Calculated properties

1. MnZrBr6 [P-31c, #163]: r2SCAN+U+rVV10 principal component of the electric field gradient at the manganese site 0.062 ×10²¹ V/m², electric field gradient asymmetry η at the manganese nucleus 0.00, absolute value of eQV_zz/h at the manganese nucleus 0.493 MHz, highest nuclear quadrupole resonance frequency of manganese 0.148 MHz, principal component of the electric field gradient at the zirconium site -0.189 ×10²¹ V/m², electric field gradient asymmetry η at the zirconium nucleus 0.00
2. Rb2BeGeBr6 [R3]: r2SCAN+rVV10 enthalpy of formation -1.31 eV/atom
3. Tl3HoSb2S6 [C2/m, #12]: r2SCAN+rVV10 mean Bader effective charge QB of Tl 0.60 e, mean Bader effective charge QB of Ho 1.93 e, mean Bader effective charge QB of Sb 1.30 e, mean Bader effective charge QB of S -1.05 e
4. AgInSn3 [C2/m]: DFT-r2SCAN mean Bader basin volume V_Bader of Ag 22.4 Å3, mean Bader basin volume V_Bader of In 26.1 Å3, mean Bader basin volume V_Bader of Sn 27.6 Å3
5. RhPd14Cu [Amm2, #38]: DFT-r2SCAN worst-axis resistivity scaling figure of merit ρ0 × λ 13.3 ×10⁻¹⁶ Ω m², transport spin polarisation 32 %
6. La2Ni3CuAs4 [P-4m2, #115]: DFT-r2SCAN interband part of Im ε(ω) at a photon energy of 3 eV 12, interband part of Im ε(ω) at a photon energy of 5 eV 8.2
7. Y3Mn2Sn7 [Cmmm, #65]: DFT-r2SCAN mean atomic volume 24.8 Å³/atom
8. La3Ag4In4 [Immm, #71]: DFT-r2SCAN magnetization M 0.09 μB/atom